wurtzite BP in P63mc by HSE06 -> calculated band gap 1.69 eV; vs experimental value: BP (zincblende, F-43m): band gap 2.1 eV (300 K)